amorphous InGaZnO4 of low density (5.53 g/cm³), In atom (bonded to 5 O; 2.54 Å from the defect) at interstitial H (charge +1; as a hydroxyl; nearest metals In at 2.5 Å, Zn at 2.6 Å, Zn at 2.8 Å, Ga at 2.9 Å and Zn at 3.2 Å) | LAK on r2SCAN geometries (remark: such values missed their lab check, which had only other elements; a learned potential made the glass) | ¹¹⁵In quadrupolar coupling constant C_Q -177 MHz